First-principles data

r2SCAN+rVV10 predicts that amorphous Si-Al-Zn-O (cation ratio Si:Al:Zn = 79:11:10) (remark: a learned potential made the glass; the cells have voids) has a harmonic heat capacity at 100 K of 0.262 J/g·K, a harmonic heat capacity at 150 K of 0.404 J/g·K, a harmonic heat capacity at 200 K of 0.523 J/g·K, a harmonic heat capacity at 250 K of 0.623 J/g·K, a harmonic heat capacity at 300 K of 0.707 J/g·K and a harmonic heat capacity at 400 K of 0.834 J/g·K. DFT (r2SCAN) gives amorphous W-Ni (27 at.% Ni, balance W) (remark: a learned potential made the glass; some cells are partly ordered) a harmonic heat capacity at 500 K of 0.163 J/g·K and a harmonic heat capacity at 600 K of 0.164 J/g·K. DFT (r2SCAN) gives amorphous Fe-B-Co-Zr (21 at.% B, 16 at.% Co and 5 at.% Zr, balance Fe) (remark: a learned potential made the glass) a harmonic heat capacity at 100 K of 0.226 J/g·K, a harmonic heat capacity at 150 K of 0.322 J/g·K, a harmonic heat capacity at 200 K of 0.379 J/g·K, a harmonic heat capacity at 250 K of 0.415 J/g·K, a harmonic heat capacity at 300 K of 0.439 J/g·K and a harmonic heat capacity at 400 K of 0.466 J/g·K. r2SCAN+rVV10 gives amorphous SiB0.562 (ρ = 2.424 g/cm³) (remark: a learned potential made the glass) a harmonic heat capacity at 500 K of 0.992 J/g·K and a harmonic heat capacity at 600 K of 1.03 J/g·K. r2SCAN+rVV10 predicts that amorphous Se-Ge-As (17 at.% Ge and 8 at.% As, balance Se) (remark: a learned potential made the glass) has a harmonic heat capacity at 100 K of 0.220 J/g·K, a harmonic heat capacity at 150 K of 0.263 J/g·K, a harmonic heat capacity at 200 K of 0.285 J/g·K, a harmonic heat capacity at 250 K of 0.297 J/g·K, a harmonic heat capacity at 300 K of 0.304 J/g·K and a harmonic heat capacity at 400 K of 0.311 J/g·K. r2SCAN+rVV10 gives amorphous AlBaSiLaON (21.5 at.% Al, 10.3 at.% Ba, 7.7 at.% Si, 3.4 at.% La, 44.4 at.% O and 12.5 at.% N) (remark: a learned potential made the glass) a harmonic heat capacity at 100 K of 0.199 J/g·K, a harmonic heat capacity at 150 K of 0.292 J/g·K, a harmonic heat capacity at 200 K of 0.370 J/g·K, a harmonic heat capacity at 250 K of 0.433 J/g·K, a harmonic heat capacity at 300 K of 0.482 J/g·K and a harmonic heat capacity at 400 K of 0.552 J/g·K. r2SCAN+rVV10 gives amorphous SiZrON (34.3 at.% Si, 5.6 at.% Zr, 20.4 at.% O and 39.6 at.% N) (remark: a learned potential made the glass) a harmonic heat capacity at 100 K of 0.174 J/g·K, a harmonic heat capacity at 150 K of 0.307 J/g·K, a harmonic heat capacity at 200 K of 0.428 J/g·K, a harmonic heat capacity at 250 K of 0.532 J/g·K, a harmonic heat capacity at 300 K of 0.619 J/g·K and a harmonic heat capacity at 400 K of 0.749 J/g·K. r2SCAN+rVV10 gives amorphous HfAlZrON (28.8 at.% Hf, 4 at.% Al, 3.2 at.% Zr, 51.8 at.% O and 12.2 at.% N) (remark: a learned potential made the glass) a harmonic heat capacity at 500 K of 0.338 J/g·K and a harmonic heat capacity at 600 K of 0.350 J/g·K. r2SCAN+rVV10 gives amorphous HfYON (28 at.% Hf, 7.4 at.% Y, 59.4 at.% O and 5.2 at.% N) (remark: a learned potential made the glass) a harmonic heat capacity at 500 K of 0.336 J/g·K and a harmonic heat capacity at 600 K of 0.346 J/g·K. r2SCAN+rVV10 predicts that amorphous SiLaON (26 at.% Si, 14 at.% La, 34.2 at.% O and 25.8 at.% N) (remark: a learned potential made the glass) has a harmonic heat capacity at 100 K of 0.178 J/g·K, a harmonic heat capacity at 150 K of 0.268 J/g·K, a harmonic heat capacity at 200 K of 0.344 J/g·K, a harmonic heat capacity at 250 K of 0.406 J/g·K, a harmonic heat capacity at 300 K of 0.456 J/g·K and a harmonic heat capacity at 400 K of 0.529 J/g·K. r2SCAN+rVV10 predicts that amorphous Si70B30 oxynitride with 43% N (remark: a learned potential made the glass) has a harmonic heat capacity at 100 K of 0.217 J/g·K, a harmonic heat capacity at 150 K of 0.372 J/g·K, a harmonic heat capacity at 200 K of 0.512 J/g·K, a harmonic heat capacity at 250 K of 0.636 J/g·K, a harmonic heat capacity at 300 K of 0.743 J/g·K and a harmonic heat capacity at 400 K of 0.910 J/g·K. r2SCAN+rVV10 gives amorphous Ti-Te-O (cation ratio Ti:Te = 42:58) (remark: a learned potential made the glass) a harmonic heat capacity at 100 K of 0.198 J/g·K, a harmonic heat capacity at 150 K of 0.290 J/g·K, a harmonic heat capacity at 200 K of 0.360 J/g·K, a harmonic heat capacity at 250 K of 0.412 J/g·K, a harmonic heat capacity at 300 K of 0.451 J/g·K and a harmonic heat capacity at 400 K of 0.501 J/g·K. r2SCAN+rVV10 gives amorphous Ge-S-Se (47 at.% S and 5 at.% Se, balance Ge) (remark: a learned potential made the glass) a harmonic heat capacity at 100 K of 0.267 J/g·K, a harmonic heat capacity at 150 K of 0.342 J/g·K, a harmonic heat capacity at 200 K of 0.384 J/g·K, a harmonic heat capacity at 250 K of 0.409 J/g·K, a harmonic heat capacity at 300 K of 0.423 J/g·K and a harmonic heat capacity at 400 K of 0.440 J/g·K. r2SCAN+rVV10 gives amorphous Se-As-Ge (40 at.% As and 18 at.% Ge, balance Se) (remark: a learned potential made the glass) a harmonic heat capacity at 500 K of 0.321 J/g·K and a harmonic heat capacity at 600 K of 0.323 J/g·K. r2SCAN+rVV10 predicts that amorphous aluminum niobium oxide (Al0.5Nb0.5O2) (remark: a learned potential made the glass) has a harmonic heat capacity at 100 K of 0.207 J/g·K, a harmonic heat capacity at 150 K of 0.328 J/g·K, a harmonic heat capacity at 200 K of 0.427 J/g·K, a harmonic heat capacity at 250 K of 0.505 J/g·K, a harmonic heat capacity at 300 K of 0.566 J/g·K and a harmonic heat capacity at 400 K of 0.648 J/g·K. r2SCAN+rVV10 gives amorphous As3Se7 (remark: a learned potential made the glass) a harmonic heat capacity at 100 K of 0.227 J/g·K, a harmonic heat capacity at 150 K of 0.268 J/g·K, a harmonic heat capacity at 200 K of 0.289 J/g·K, a harmonic heat capacity at 250 K of 0.299 J/g·K, a harmonic heat capacity at 300 K of 0.305 J/g·K and a harmonic heat capacity at 400 K of 0.312 J/g·K. r2SCAN+rVV10 gives amorphous tantalum lanthanum oxide (Ta0.57La0.43O2.07) (remark: a learned potential made the glass) a harmonic heat capacity at 100 K of 0.142 J/g·K, a harmonic heat capacity at 150 K of 0.201 J/g·K, a harmonic heat capacity at 200 K of 0.245 J/g·K, a harmonic heat capacity at 250 K of 0.278 J/g·K, a harmonic heat capacity at 300 K of 0.302 J/g·K and a harmonic heat capacity at 400 K of 0.333 J/g·K. DFT (r2SCAN) gives amorphous Co-Si-Ta (18 at.% Si and 10 at.% Ta, balance Co) (remark: a learned potential made the glass) a harmonic heat capacity at 500 K of 0.366 J/g·K and a harmonic heat capacity at 600 K of 0.371 J/g·K. r2SCAN+rVV10 predicts that amorphous boron yttrium silicon oxide (B0.68Y0.17Si0.15O1.575) (remark: a learned potential made the glass) has a harmonic heat capacity at 100 K of 0.269 J/g·K, a harmonic heat capacity at 150 K of 0.402 J/g·K, a harmonic heat capacity at 200 K of 0.515 J/g·K, a harmonic heat capacity at 250 K of 0.613 J/g·K, a harmonic heat capacity at 300 K of 0.697 J/g·K and a harmonic heat capacity at 400 K of 0.830 J/g·K. r2SCAN+rVV10 predicts that amorphous Hf51Si24Y19La6 oxide (remark: a learned potential made the glass) has a harmonic heat capacity at 500 K of 0.408 J/g·K and a harmonic heat capacity at 600 K of 0.424 J/g·K. r2SCAN+rVV10 gives amorphous titanium zinc barium tantalum oxide (Ti0.45Zn0.31Ba0.15Ta0.09O1.585) (remark: a learned potential made the glass) a harmonic heat capacity at 100 K of 0.207 J/g·K, a harmonic heat capacity at 150 K of 0.303 J/g·K, a harmonic heat capacity at 200 K of 0.376 J/g·K, a harmonic heat capacity at 250 K of 0.431 J/g·K, a harmonic heat capacity at 300 K of 0.471 J/g·K and a harmonic heat capacity at 400 K of 0.522 J/g·K. r2SCAN+rVV10 predicts that amorphous B-C (32 at.% C, balance B, ρ = 1.972 g/cm³) (remark: a learned potential made the glass) has a harmonic heat capacity at 100 K of 0.182 J/g·K, a harmonic heat capacity at 150 K of 0.401 J/g·K, a harmonic heat capacity at 200 K of 0.642 J/g·K, a harmonic heat capacity at 250 K of 0.870 J/g·K, a harmonic heat capacity at 300 K of 1.07 J/g·K and a harmonic heat capacity at 400 K of 1.39 J/g·K. r2SCAN+rVV10 gives amorphous Si-Li-O (cation ratio Si:Li = 79:21) (remark: a learned potential made the glass) a harmonic heat capacity at 100 K of 0.285 J/g·K, a harmonic heat capacity at 150 K of 0.452 J/g·K, a harmonic heat capacity at 200 K of 0.592 J/g·K, a harmonic heat capacity at 250 K of 0.708 J/g·K, a harmonic heat capacity at 300 K of 0.804 J/g·K and a harmonic heat capacity at 400 K of 0.950 J/g·K. r2SCAN+rVV10 gives amorphous C62B38 at 3.042 g/cm³ (remark: a learned potential made the glass; the glass is under strong stress) a harmonic heat capacity at 500 K of 1.38 J/g·K and a harmonic heat capacity at 600 K of 1.56 J/g·K.